First-principles data

| compound | symmetry | method | bulk modulus [GPa] | measured |
|---|---|---|---|---|
| Y2Si2O7 | Fd-3m | MACE-MPA-0 (machine-learned potential) | 224 | Y2Si2O7 (γ, P21/c): bulk modulus 112 GPa (ceramic) |